crystal & symmetry & theory & remark & formation energy [eV/atom] \\
\hline
ScAuSn & P63mc & optPBE-vdW & - & -0.68 \\
TiTaMo2 & F-43m & PBEsol & - & -0.07 \\
InGa2NAs2 & Imm2 & LDA & doubtful: it includes the strain energy of another functional's geometry & -0.15 \\
LiZn2ScSe4 & I-42m & vdW-DF2 & - & -1.15 \\
Sc2RuMg2 & I4/mmm & HSE06 & - & -0.43 \\
La2NiZnC & P4/mmm & HSE06 & - & -0.22 \\
Ba2CuSe3 & Immm & r2SCAN+D4 & doubtful: it includes the strain energy of another functional's geometry & -1.59 \\
CaNiGe & P4/nmm & PBEsol & - & -0.58 \\
VCuAl2 & P4/mmm & r2SCAN+SOC & - & -0.30 \\
Ni8AgAu & P2/m & LDA & doubtful: it includes the strain energy of another functional's geometry & 0.20 \\
ZrTi2CuO & I4/mcm & LDA & doubtful: it includes the strain energy of another functional's geometry & -1.33 \\
Ga3Al4Sb7 & R3m & PET-MAD-S 1.6+D3(BJ) (machine-learned potential) & - & -0.22 \\